DFT results

Formula, Case, Functional, Remark, Result
(101)-oriented α-cristobalite SiO2 with a single-silanol surface concentration of 4.9 × 10¹⁴ cm⁻², "O atom (in C2H8HfInO3; bonded to Hf and In; accepting an H bond from O) of the adsorbed product of the step Hf-O-H* + InMe3 → Hf-O-InMe2* + CH4 (earlier: HfCl4 binds at O-H and loses Cl as HCl, then H2O replaces the grafted group's Cl with OH, releasing HCl (three times)), coverage = 0.61/nm2", PBEsol ΔSCF on r²SCAN+rVV10 geometries, not checked against measurements; the product may have lower forms, core-level O 1s binding-energy shift (relative to O bonded to 2 H in gaseous H2O) -4.22 eV
gas-phase ion-pair formation e⁻ + Ru(PhEt)(cod) → Ru(PhEt)⁻ + cod⁺ + e⁻, "PhEt: ethylbenzene, cod: 1,5-cyclooctadiene", ωB97M-V//ωB97X-D3(BJ), not checked against measurements, thermochemical threshold energy at 0 K 11.86 eV
interstitial H in amorphous InGaZnO4 of low density (5.53 g/cm³), "charge -1, as a hydroxyl whose O is bonded to Zn at 1.97 Å, In at 2.19 Å, In at 2.43 Å, with the next O 1.74 Å from H", DFT (r2SCAN), a learned potential made the glass; this method's wavenumbers just missed their lab check, harmonic O-H stretch wavenumber 3383 cm-1; O-H bond length 0.981 Å; Bader charge of H 0.60 e
"dissociative attachment of a free electron to SiBrI2 (gas phase, products SiI2⁻ and Br)", -, ωB97M-V//ωB97X-D3(BJ), not checked against measurements, thermochemical threshold energy at 0 K 0.41 eV
"free-standing ZrO2 slab (parent phase: non-polar orthorhombic Pbcn, orientation: (110), cation layers: 2)", "indices defined for lattice constants 5.0, 5.6, 5.2 Å, nothing adsorbed, not allowed to lower its symmetry", r²SCAN+rVV10, not checked against measurements; keeps its phase only while its symmetry is held; rough, energy of a triplet state above the singlet 4.7 eV
H3PO4-facilitated rupture of the Si–N linkage Si(OH)2-NH by H2O in a cyclic Si(OH)2NH(SiH2NH)3 cluster model of silicon nitride under aqueous conditions, "associative attack at 1 molar etchant, with 3 more water molecules included explicitly", r²SCAN-D4/SMD//B3LYP-D4, this method missed its lab check; ωB97M-V's Si-N barriers are far below those from measured etch rates, "Gibbs energy barrier at 25 °C (largest rise from the reactants or any minimum reached first) 46.5 kJ/mol; log10 of the Eyring rate per bond in s⁻¹ (25 °C, 1 mol/L of etchant) 4.6"
a-HfO2 (6.7 OH/nm²), "Hf atom (bonded to 4 I, and to 2 O of the surface) of intact adsorbed HfI4, coverage = 0.84/nm2", r²SCAN+rVV10, "one small patch, and a learned potential made the glass", shortest bond length Hf-I 2.75 Å; longest bond length Hf-I 2.90 Å; shortest bond length Hf-O (to the surface) 2.12 Å; longest bond length Hf-O (to the surface) 2.13 Å; height above the adsorbate-free surface's top heavy atom 0.5 Å
Ir, point defect Ta_Ir, DFT (r2SCAN), the same calculation in PBEsol missed its lab check, relaxation volume 2.9 Å³; slope of the formation energy with tensile biaxial strain in the (111) plane -101 meV/%; slope of the formation energy with tensile strain under uniaxial stress along [100] -30 meV/%
the gas-phase dissociative electron attachment e⁻ + SiHFBrI → SiHFBr⁻ + I, -, PBE0-D3(BJ)//ωB97X-D3(BJ), not checked against measurements, thermochemical threshold energy at 0 K 1.09 eV
beta-Si3N4, "point defect Si_i, Cs geometry, charge q = +3", PBEsol at r²SCAN's lattice, further local modes may be missing, bond length Si-N (the shortest at the defect) 1.769 Å
cyclo-C(CH2CH2)CHCHCHCHCH adsorbed on Ru(10-15), -, RPBE//rev-vdW-DF2, the same calculation in rev-vdW-DF2 missed its lab check, formation energy (against CH4(g) and H2(g)) 7.96 eV
α-PdCl2(110), "reaction Pd* + TMEDA(g) → Pd(TMEDA)* (TMEDA = tetramethylethylenediamine) at a top Pd atom (originally bonded to 4 Cl), 1.55 nm² supercell", RPBE//r²SCAN+rVV10, not checked against measurements, reaction energy of the ligand's uptake -0.33 eV